{"compound": "ordered Hg0.25Cd0.75Te", "space_group": "I-42m, #121", "method": "r2SCAN+rVV10", "lattice thermal conductivity along a at 300 K by the Boltzmann equation in r2SCAN [W/(m K)]": 1.24, "lattice thermal conductivity along b at 300 K by the Boltzmann equation in r2SCAN [W/(m K)]": 1.24, "lattice thermal conductivity along c at 300 K by the Boltzmann equation in r2SCAN [W/(m K)]": 1.23, "free path beyond which half of the heat is carried at 300 K by the Boltzmann equation in r2SCAN [nm]": 34.7, "mean lattice thermal conductivity with one isotope of each element at 300 K by the Boltzmann equation in r2SCAN [W/(m K)]": 1.24, "share of the heat-carrying phonons' scattering that is by four-phonon collisions at 300 K by the Boltzmann equation in r2SCAN [%]": 34.0}
{"compound": "ordered In0.2Al0.8Sb", "space_group": "Imm2, #44", "method": "r2SCAN+rVV10", "lattice thermal conductivity along a at 300 K by the Boltzmann equation in r2SCAN [W/(m K)]": 23.66, "lattice thermal conductivity along b at 300 K by the Boltzmann equation in r2SCAN [W/(m K)]": 15.79, "lattice thermal conductivity along c at 300 K by the Boltzmann equation in r2SCAN [W/(m K)]": 17.97, "free path beyond which half of the heat is carried at 300 K by the Boltzmann equation in r2SCAN [nm]": 487.6, "mean lattice thermal conductivity with one isotope of each element at 300 K by the Boltzmann equation in r2SCAN [W/(m K)]": 19.38, "share of the heat-carrying phonons' scattering that is by four-phonon collisions at 300 K by the Boltzmann equation in r2SCAN [%]": 15.3}
{"compound": "Y4Te7", "space_group": "P-42m", "method": "r2SCAN+rVV10", "remark": "without scattering by electrons; metallic, and in good metals electrons carry most of the heat; the lattice part leaves out scattering by electrons, so may be too high", "lattice thermal conductivity along a at 300 K by the Boltzmann equation in r2SCAN [W/(m K)]": 3.21, "lattice thermal conductivity along b at 300 K by the Boltzmann equation in r2SCAN [W/(m K)]": 3.21, "lattice thermal conductivity along c at 300 K by the Boltzmann equation in r2SCAN [W/(m K)]": 2.57, "mean lattice thermal conductivity with one isotope of each element at 300 K by the Boltzmann equation in r2SCAN [W/(m K)]": 3.05, "lattice thermal conductivity in its best direction at 300 K by the Boltzmann equation in r2SCAN [W/(m K)]": 3.21}
{"compound": "ordered MgSiAs0.5P1.5", "space_group": "C2, #5", "method": "r²SCAN", "lattice thermal conductivity along a at 300 K by the Boltzmann equation in r2SCAN [W/(m K)]": 19.07, "lattice thermal conductivity along b at 300 K by the Boltzmann equation in r2SCAN [W/(m K)]": 18.42, "lattice thermal conductivity along c at 300 K by the Boltzmann equation in r2SCAN [W/(m K)]": 21.05, "free path beyond which half of the heat is carried at 300 K by the Boltzmann equation in r2SCAN [nm]": 186.6, "mean lattice thermal conductivity with one isotope of each element at 300 K by the Boltzmann equation in r2SCAN [W/(m K)]": 20.23, "share of the heat-carrying phonons' scattering that is by four-phonon collisions at 300 K by the Boltzmann equation in r2SCAN [%]": 6.4}
{"compound": "SrTiSi2O7", "space_group": "Cmcm, #63", "method": "r²SCAN", "lattice thermal conductivity along a at 300 K by the Boltzmann equation in r2SCAN [W/(m K)]": 5.32, "lattice thermal conductivity along b at 300 K by the Boltzmann equation in r2SCAN [W/(m K)]": 2.15, "lattice thermal conductivity along c at 300 K by the Boltzmann equation in r2SCAN [W/(m K)]": 5.29, "free path beyond which half of the heat is carried at 300 K by the Boltzmann equation in r2SCAN [nm]": 5.4, "mean lattice thermal conductivity with one isotope of each element at 300 K by the Boltzmann equation in r2SCAN [W/(m K)]": 4.27, "share of the heat-carrying phonons' scattering that is by four-phonon collisions at 300 K by the Boltzmann equation in r2SCAN [%]": 17.8}
{"compound": "ordered Cd0.5Zn0.5Te0.25Se0.75", "space_group": "C2, #5", "method": "r2SCAN+rVV10", "lattice thermal conductivity along a at 300 K by the Boltzmann equation in r2SCAN [W/(m K)]": 4.70, "lattice thermal conductivity along b at 300 K by the Boltzmann equation in r2SCAN [W/(m K)]": 4.75, "lattice thermal conductivity along c at 300 K by the Boltzmann equation in r2SCAN [W/(m K)]": 4.75, "free path beyond which half of the heat is carried at 300 K by the Boltzmann equation in r2SCAN [nm]": 115.2, "mean lattice thermal conductivity with one isotope of each element at 300 K by the Boltzmann equation in r2SCAN [W/(m K)]": 4.85, "share of the heat-carrying phonons' scattering that is by four-phonon collisions at 300 K by the Boltzmann equation in r2SCAN [%]": 18.3}
{"compound": "ZnBe2Te3", "space_group": "Cc, #9", "method": "r²SCAN", "lattice thermal conductivity along a at 300 K by the Boltzmann equation in r2SCAN [W/(m K)]": 18.12, "lattice thermal conductivity along b at 300 K by the Boltzmann equation in r2SCAN [W/(m K)]": 16.06, "lattice thermal conductivity along c at 300 K by the Boltzmann equation in r2SCAN [W/(m K)]": 17.89, "free path beyond which half of the heat is carried at 300 K by the Boltzmann equation in r2SCAN [nm]": 210.3, "mean lattice thermal conductivity with one isotope of each element at 300 K by the Boltzmann equation in r2SCAN [W/(m K)]": 18.85, "share of the heat-carrying phonons' scattering that is by four-phonon collisions at 300 K by the Boltzmann equation in r2SCAN [%]": 7.2}
{"compound": "HgGa4Sb4Te", "space_group": "R3m, #160", "method": "r²SCAN", "lattice thermal conductivity along a at 300 K by the Boltzmann equation in r2SCAN [W/(m K)]": 4.79, "lattice thermal conductivity along b at 300 K by the Boltzmann equation in r2SCAN [W/(m K)]": 4.79, "lattice thermal conductivity along c at 300 K by the Boltzmann equation in r2SCAN [W/(m K)]": 1.22, "free path beyond which half of the heat is carried at 300 K by the Boltzmann equation in r2SCAN [nm]": 29.3, "mean lattice thermal conductivity with one isotope of each element at 300 K by the Boltzmann equation in r2SCAN [W/(m K)]": 3.65, "share of the heat-carrying phonons' scattering that is by four-phonon collisions at 300 K by the Boltzmann equation in r2SCAN [%]": 21.9}
{"compound": "SrSiN2", "space_group": "P2_1/c, #14", "method": "r²SCAN", "lattice thermal conductivity along a at 300 K by the Boltzmann equation in r2SCAN [W/(m K)]": 3.57, "lattice thermal conductivity along b at 300 K by the Boltzmann equation in r2SCAN [W/(m K)]": 4.37, "lattice thermal conductivity along c at 300 K by the Boltzmann equation in r2SCAN [W/(m K)]": 5.43, "free path beyond which half of the heat is carried at 300 K by the Boltzmann equation in r2SCAN [nm]": 5.5, "mean lattice thermal conductivity with one isotope of each element at 300 K by the Boltzmann equation in r2SCAN [W/(m K)]": 4.30, "share of the heat-carrying phonons' scattering that is by four-phonon collisions at 300 K by the Boltzmann equation in r2SCAN [%]": 10.2}
{"compound": "ZrGeTe3", "space_group": "Pnma, #62", "method": "r2SCAN+rVV10", "lattice thermal conductivity along a at 300 K by the Boltzmann equation in r2SCAN [W/(m K)]": 0.56, "lattice thermal conductivity along b at 300 K by the Boltzmann equation in r2SCAN [W/(m K)]": 3.75, "lattice thermal conductivity along c at 300 K by the Boltzmann equation in r2SCAN [W/(m K)]": 0.47, "free path beyond which half of the heat is carried at 300 K by the Boltzmann equation in r2SCAN [nm]": 15.4, "share of the heat-carrying phonons' scattering that is by four-phonon collisions at 300 K by the Boltzmann equation in r2SCAN [%]": 9.5, "lattice thermal conductivity in its best direction at 300 K by the Boltzmann equation in r2SCAN [W/(m K)]": 3.75}
{"compound": "Zn5TeSe4", "space_group": "I-4m2", "method": "r2SCAN+rVV10", "lattice thermal conductivity along a at 300 K by the Boltzmann equation in r2SCAN [W/(m K)]": 12.95, "lattice thermal conductivity along b at 300 K by the Boltzmann equation in r2SCAN [W/(m K)]": 12.95, "lattice thermal conductivity along c at 300 K by the Boltzmann equation in r2SCAN [W/(m K)]": 9.00, "free path beyond which half of the heat is carried at 300 K by the Boltzmann equation in r2SCAN [nm]": 126.1, "mean lattice thermal conductivity with one isotope of each element at 300 K by the Boltzmann equation in r2SCAN [W/(m K)]": 12.10, "share of the heat-carrying phonons' scattering that is by four-phonon collisions in r2SCAN with dispersion forces at 300 K [%]": 17.2}
{"compound": "Cs2GeSe3", "space_group": "C2/m, #12", "method": "r2SCAN+rVV10", "lattice thermal conductivity along a at 300 K by the Boltzmann equation in r2SCAN [W/(m K)]": 0.32, "lattice thermal conductivity along b at 300 K by the Boltzmann equation in r2SCAN [W/(m K)]": 0.64, "lattice thermal conductivity along c at 300 K by the Boltzmann equation in r2SCAN [W/(m K)]": 0.31, "free path beyond which half of the heat is carried at 300 K by the Boltzmann equation in r2SCAN [nm]": 6.0, "mean lattice thermal conductivity with one isotope of each element at 300 K by the Boltzmann equation in r2SCAN [W/(m K)]": 0.46, "share of the heat-carrying phonons' scattering that is by four-phonon collisions at 300 K by the Boltzmann equation in r2SCAN [%]": 25.4}
{"compound": "Sr6MgZr(BO3)6", "space_group": "R-3, #148", "method": "r²SCAN", "lattice thermal conductivity along a at 300 K by the Boltzmann equation in r2SCAN [W/(m K)]": 1.55, "lattice thermal conductivity along b at 300 K by the Boltzmann equation in r2SCAN [W/(m K)]": 1.55, "lattice thermal conductivity along c at 300 K by the Boltzmann equation in r2SCAN [W/(m K)]": 2.03, "free path beyond which half of the heat is carried at 300 K by the Boltzmann equation in r2SCAN [nm]": 14.0, "mean lattice thermal conductivity with one isotope of each element at 300 K by the Boltzmann equation in r2SCAN [W/(m K)]": 1.72, "share of the heat-carrying phonons' scattering that is by four-phonon collisions at 300 K by the Boltzmann equation in r2SCAN [%]": 8.0}
{"compound": "antiperovskite Ca3BiN", "space_group": "Pm-3m", "method": "r²SCAN", "lattice thermal conductivity along a at 300 K by the Boltzmann equation in r2SCAN [W/(m K)]": 5.12, "lattice thermal conductivity along b at 300 K by the Boltzmann equation in r2SCAN [W/(m K)]": 5.12, "lattice thermal conductivity along c at 300 K by the Boltzmann equation in r2SCAN [W/(m K)]": 5.12, "free path beyond which half of the heat is carried at 300 K by the Boltzmann equation in r2SCAN [nm]": 9.2, "mean lattice thermal conductivity with one isotope of each element at 300 K by the Boltzmann equation in r2SCAN [W/(m K)]": 5.18, "share of the heat-carrying phonons' scattering that is by four-phonon collisions at 300 K by the Boltzmann equation in r2SCAN [%]": 7.8}
{"compound": "magnesium metaphosphate", "space_group": "C2/c, #15", "method": "r²SCAN", "lattice thermal conductivity along a at 300 K by the Boltzmann equation in r2SCAN [W/(m K)]": 5.70, "lattice thermal conductivity along b at 300 K by the Boltzmann equation in r2SCAN [W/(m K)]": 5.59, "lattice thermal conductivity along c at 300 K by the Boltzmann equation in r2SCAN [W/(m K)]": 13.27, "free path beyond which half of the heat is carried at 300 K by the Boltzmann equation in r2SCAN [nm]": 18.3, "mean lattice thermal conductivity with one isotope of each element at 300 K by the Boltzmann equation in r2SCAN [W/(m K)]": 7.97, "share of the heat-carrying phonons' scattering that is by four-phonon collisions at 300 K by the Boltzmann equation in r2SCAN [%]": 16.1}
{"compound": "ZnAlSbTe", "space_group": "R3m, #160", "method": "r2SCAN+rVV10", "lattice thermal conductivity along a at 300 K by the Boltzmann equation in r2SCAN [W/(m K)]": 16.90, "lattice thermal conductivity along b at 300 K by the Boltzmann equation in r2SCAN [W/(m K)]": 16.90, "lattice thermal conductivity along c at 300 K by the Boltzmann equation in r2SCAN [W/(m K)]": 15.23, "free path beyond which half of the heat is carried at 300 K by the Boltzmann equation in r2SCAN [nm]": 98.4, "mean lattice thermal conductivity with one isotope of each element at 300 K by the Boltzmann equation in r2SCAN [W/(m K)]": 16.92, "share of the heat-carrying phonons' scattering that is by four-phonon collisions at 300 K by the Boltzmann equation in r2SCAN [%]": 16.0}
{"compound": "Li7TaO6", "space_group": "R3, #146", "method": "r²SCAN", "lattice thermal conductivity along a at 300 K by the Boltzmann equation in r2SCAN [W/(m K)]": 3.40, "lattice thermal conductivity along b at 300 K by the Boltzmann equation in r2SCAN [W/(m K)]": 3.40, "lattice thermal conductivity along c at 300 K by the Boltzmann equation in r2SCAN [W/(m K)]": 4.68, "free path beyond which half of the heat is carried at 300 K by the Boltzmann equation in r2SCAN [nm]": 27.5, "mean lattice thermal conductivity with one isotope of each element at 300 K by the Boltzmann equation in r2SCAN [W/(m K)]": 3.84, "share of the heat-carrying phonons' scattering that is by four-phonon collisions at 300 K by the Boltzmann equation in r2SCAN [%]": 6.3}
{"compound": "ordered CdSn0.5Ge0.5As2", "space_group": "I-4, #82", "method": "r2SCAN+rVV10", "remark": "without scattering by electrons", "lattice thermal conductivity along a at 300 K by the Boltzmann equation in r2SCAN [W/(m K)]": 7.05, "lattice thermal conductivity along b at 300 K by the Boltzmann equation in r2SCAN [W/(m K)]": 7.05, "lattice thermal conductivity along c at 300 K by the Boltzmann equation in r2SCAN [W/(m K)]": 6.76, "mean lattice thermal conductivity with one isotope of each element at 300 K by the Boltzmann equation in r2SCAN [W/(m K)]": 7.03, "lattice thermal conductivity in its best direction at 300 K by the Boltzmann equation in r2SCAN [W/(m K)]": 7.05}
{"compound": "ordered Cd0.75Zn0.25S", "space_group": "Pmn2_1, #31", "method": "r2SCAN+rVV10", "lattice thermal conductivity along a at 300 K by the Boltzmann equation in r2SCAN [W/(m K)]": 6.91, "lattice thermal conductivity along b at 300 K by the Boltzmann equation in r2SCAN [W/(m K)]": 6.66, "lattice thermal conductivity along c at 300 K by the Boltzmann equation in r2SCAN [W/(m K)]": 7.74, "free path beyond which half of the heat is carried at 300 K by the Boltzmann equation in r2SCAN [nm]": 121.0, "mean lattice thermal conductivity with one isotope of each element at 300 K by the Boltzmann equation in r2SCAN [W/(m K)]": 7.35, "share of the heat-carrying phonons' scattering that is by four-phonon collisions in r2SCAN with dispersion forces at 300 K [%]": 26.7}
{"compound": "MgZnO2", "space_group": "P3m1", "method": "r²SCAN", "lattice thermal conductivity along a at 300 K by the Boltzmann equation in r2SCAN [W/(m K)]": 51.33, "lattice thermal conductivity along b at 300 K by the Boltzmann equation in r2SCAN [W/(m K)]": 51.33, "lattice thermal conductivity along c at 300 K by the Boltzmann equation in r2SCAN [W/(m K)]": 36.09, "free path beyond which half of the heat is carried at 300 K by the Boltzmann equation in r2SCAN [nm]": 85.0, "mean lattice thermal conductivity with one isotope of each element at 300 K by the Boltzmann equation in r2SCAN [W/(m K)]": 50.39, "share of the heat-carrying phonons' scattering that is by four-phonon collisions at 300 K by the Boltzmann equation in r2SCAN [%]": 6.9}
{"compound": "In2TeSe4", "space_group": "I4/m", "method": "r2SCAN+rVV10", "lattice thermal conductivity along a at 300 K by the Boltzmann equation in r2SCAN [W/(m K)]": 2.94, "lattice thermal conductivity along b at 300 K by the Boltzmann equation in r2SCAN [W/(m K)]": 2.94, "lattice thermal conductivity along c at 300 K by the Boltzmann equation in r2SCAN [W/(m K)]": 3.85, "free path beyond which half of the heat is carried at 300 K by the Boltzmann equation in r2SCAN [nm]": 49.9, "mean lattice thermal conductivity with one isotope of each element at 300 K by the Boltzmann equation in r2SCAN [W/(m K)]": 3.28, "share of the heat-carrying phonons' scattering that is by four-phonon collisions at 300 K by the Boltzmann equation in r2SCAN [%]": 12.0}
{"compound": "Mg2ZnS3", "space_group": "Cc, #9", "method": "r²SCAN", "lattice thermal conductivity along a at 300 K by the Boltzmann equation in r2SCAN [W/(m K)]": 13.51, "lattice thermal conductivity along b at 300 K by the Boltzmann equation in r2SCAN [W/(m K)]": 11.64, "lattice thermal conductivity along c at 300 K by the Boltzmann equation in r2SCAN [W/(m K)]": 13.68, "free path beyond which half of the heat is carried at 300 K by the Boltzmann equation in r2SCAN [nm]": 112.6, "mean lattice thermal conductivity with one isotope of each element at 300 K by the Boltzmann equation in r2SCAN [W/(m K)]": 13.29, "share of the heat-carrying phonons' scattering that is by four-phonon collisions at 300 K by the Boltzmann equation in r2SCAN [%]": 8.0}
{"compound": "Cu2InBS4", "space_group": "I-4, #82", "method": "r²SCAN", "lattice thermal conductivity along a at 300 K by the Boltzmann equation in r2SCAN [W/(m K)]": 4.37, "lattice thermal conductivity along b at 300 K by the Boltzmann equation in r2SCAN [W/(m K)]": 4.37, "lattice thermal conductivity along c at 300 K by the Boltzmann equation in r2SCAN [W/(m K)]": 4.26, "free path beyond which half of the heat is carried at 300 K by the Boltzmann equation in r2SCAN [nm]": 64.4, "mean lattice thermal conductivity with one isotope of each element at 300 K by the Boltzmann equation in r2SCAN [W/(m K)]": 4.38, "share of the heat-carrying phonons' scattering that is by four-phonon collisions at 300 K by the Boltzmann equation in r2SCAN [%]": 12.9}
{"compound": "Ba6ThO8", "space_group": "Fm-3m, #225", "method": "r²SCAN", "lattice thermal conductivity along a at 300 K by the Boltzmann equation in r2SCAN [W/(m K)]": 1.58, "lattice thermal conductivity along b at 300 K by the Boltzmann equation in r2SCAN [W/(m K)]": 1.58, "lattice thermal conductivity along c at 300 K by the Boltzmann equation in r2SCAN [W/(m K)]": 1.58, "free path beyond which half of the heat is carried at 300 K by the Boltzmann equation in r2SCAN [nm]": 5.1, "mean lattice thermal conductivity with one isotope of each element at 300 K by the Boltzmann equation in r2SCAN [W/(m K)]": 1.58, "share of the heat-carrying phonons' scattering that is by four-phonon collisions at 300 K by the Boltzmann equation in r2SCAN [%]": 15.1}
{"compound": "zinc-blende GaAs", "space_group": "F-43m", "experimental value": "thermal conductivity 46 W/(m K) (typical value)", "method": "r2SCAN+rVV10", "lattice thermal conductivity along a at 300 K by the Boltzmann equation in r2SCAN [W/(m K)]": 45.97, "lattice thermal conductivity along b at 300 K by the Boltzmann equation in r2SCAN [W/(m K)]": 45.97, "lattice thermal conductivity along c at 300 K by the Boltzmann equation in r2SCAN [W/(m K)]": 45.97, "free path beyond which half of the heat is carried at 300 K by the Boltzmann equation in r2SCAN [nm]": 214.7, "mean lattice thermal conductivity with one isotope of each element at 300 K by the Boltzmann equation in r2SCAN [W/(m K)]": 46.99, "share of the heat-carrying phonons' scattering that is by four-phonon collisions at 300 K by the Boltzmann equation in r2SCAN [%]": 10.0}
{"compound": "Nb3SiN", "space_group": "Cmcm", "method": "r²SCAN", "remark": "without scattering by electrons; metallic, and in good metals electrons carry most of the heat; the lattice part leaves out scattering by electrons, so may be too high", "lattice thermal conductivity along a at 300 K by the Boltzmann equation in r2SCAN [W/(m K)]": 23.82, "lattice thermal conductivity along b at 300 K by the Boltzmann equation in r2SCAN [W/(m K)]": 12.65, "lattice thermal conductivity along c at 300 K by the Boltzmann equation in r2SCAN [W/(m K)]": 22.41, "mean lattice thermal conductivity with one isotope of each element at 300 K by the Boltzmann equation in r2SCAN [W/(m K)]": 19.71, "lattice thermal conductivity in its best direction at 300 K by the Boltzmann equation in r2SCAN [W/(m K)]": 23.82}
{"compound": "orthorhombic lanthanum gallium oxide", "method": "r²SCAN", "lattice thermal conductivity along a at 300 K by the Boltzmann equation in r2SCAN [W/(m K)]": 5.45, "lattice thermal conductivity along b at 300 K by the Boltzmann equation in r2SCAN [W/(m K)]": 4.97, "lattice thermal conductivity along c at 300 K by the Boltzmann equation in r2SCAN [W/(m K)]": 3.87, "free path beyond which half of the heat is carried at 300 K by the Boltzmann equation in r2SCAN [nm]": 28.3, "mean lattice thermal conductivity with one isotope of each element at 300 K by the Boltzmann equation in r2SCAN [W/(m K)]": 4.78, "share of the heat-carrying phonons' scattering that is by four-phonon collisions at 300 K by the Boltzmann equation in r2SCAN [%]": 8.6}
{"compound": "Lu6UO12", "space_group": "R-3, #148", "method": "r²SCAN", "lattice thermal conductivity along a at 300 K by the Boltzmann equation in r2SCAN [W/(m K)]": 4.58, "lattice thermal conductivity along b at 300 K by the Boltzmann equation in r2SCAN [W/(m K)]": 4.58, "lattice thermal conductivity along c at 300 K by the Boltzmann equation in r2SCAN [W/(m K)]": 6.28, "free path beyond which half of the heat is carried at 300 K by the Boltzmann equation in r2SCAN [nm]": 70.6, "share of the heat-carrying phonons' scattering that is by four-phonon collisions at 300 K by the Boltzmann equation in r2SCAN [%]": 15.9, "lattice thermal conductivity in its best direction at 300 K by the Boltzmann equation in r2SCAN [W/(m K)]": 6.28}
{"compound": "h-yttrium indate", "method": "r²SCAN", "lattice thermal conductivity along a at 300 K by the Boltzmann equation in r2SCAN [W/(m K)]": 12.12, "lattice thermal conductivity along b at 300 K by the Boltzmann equation in r2SCAN [W/(m K)]": 12.12, "lattice thermal conductivity along c at 300 K by the Boltzmann equation in r2SCAN [W/(m K)]": 13.32, "free path beyond which half of the heat is carried at 300 K by the Boltzmann equation in r2SCAN [nm]": 104.9, "mean lattice thermal conductivity with one isotope of each element at 300 K by the Boltzmann equation in r2SCAN [W/(m K)]": 12.63, "share of the heat-carrying phonons' scattering that is by four-phonon collisions at 300 K by the Boltzmann equation in r2SCAN [%]": 3.0}
{"compound": "RbLiCdSe2", "space_group": "I-4m2, #119", "method": "r²SCAN", "lattice thermal conductivity along a at 300 K by the Boltzmann equation in r2SCAN [W/(m K)]": 1.36, "lattice thermal conductivity along b at 300 K by the Boltzmann equation in r2SCAN [W/(m K)]": 1.36, "lattice thermal conductivity along c at 300 K by the Boltzmann equation in r2SCAN [W/(m K)]": 0.67, "free path beyond which half of the heat is carried at 300 K by the Boltzmann equation in r2SCAN [nm]": 14.5, "mean lattice thermal conductivity with one isotope of each element at 300 K by the Boltzmann equation in r2SCAN [W/(m K)]": 1.14, "share of the heat-carrying phonons' scattering that is by four-phonon collisions at 300 K by the Boltzmann equation in r2SCAN [%]": 25.1}
{"compound": "LiY2AlO", "space_group": "P4/mmm, #123", "method": "r²SCAN", "remark": "without scattering by electrons; metallic, and in good metals electrons carry most of the heat; the lattice part leaves out scattering by electrons, so may be too high", "lattice thermal conductivity along a at 300 K by the Boltzmann equation in r2SCAN [W/(m K)]": 11.25, "lattice thermal conductivity along b at 300 K by the Boltzmann equation in r2SCAN [W/(m K)]": 11.25, "lattice thermal conductivity along c at 300 K by the Boltzmann equation in r2SCAN [W/(m K)]": 8.34, "mean lattice thermal conductivity with one isotope of each element at 300 K by the Boltzmann equation in r2SCAN [W/(m K)]": 10.33, "lattice thermal conductivity in its best direction at 300 K by the Boltzmann equation in r2SCAN [W/(m K)]": 11.25}
{"compound": "Zn2PbGeAs4", "space_group": "I-4, #82", "method": "r²SCAN", "remark": "without scattering by electrons", "lattice thermal conductivity along a at 300 K by the Boltzmann equation in r2SCAN [W/(m K)]": 9.88, "lattice thermal conductivity along b at 300 K by the Boltzmann equation in r2SCAN [W/(m K)]": 9.88, "lattice thermal conductivity along c at 300 K by the Boltzmann equation in r2SCAN [W/(m K)]": 8.92, "mean lattice thermal conductivity with one isotope of each element at 300 K by the Boltzmann equation in r2SCAN [W/(m K)]": 9.66, "lattice thermal conductivity in its best direction at 300 K by the Boltzmann equation in r2SCAN [W/(m K)]": 9.88}